[r2SCAN molecular dynamics] bare AlN(10-10), recoil ejection of Al from the surface, kick 50° from the outward normal at a random open azimuth to the Al atom, which has 3 Al-N bonds to the surface and lies 0.21 Å below the highest atom, 0.93 nm² cell at 0 K, one trajectory after a recoil of 22.91 eV: normal kinetic energy of the Al atom at 6.52 fs = 8.71 eV, normal kinetic energy of the Al atom at 12.84 fs = 7.88 eV, normal kinetic energy of the Al atom at 19.57 fs = 6.85 eV, normal kinetic energy of the Al atom at 27.65 fs = 5.29 eV, normal kinetic energy of the Al atom at 36.16 fs = 4.05 eV, normal kinetic energy of the Al atom at 46.05 fs = 2.77 eV